Simulation summary

Nb at the (11-23)[1-100] symmetric tilt grain boundary in hcp Ru, substituting for Ru 1.2 Å from the boundary plane, one solute atom per 0.83 nm² / r2SCAN (remark: this method missed its lab check) / solute binding energy relative to a substitutional site in bulk Ru, negative if bound: -0.40 eV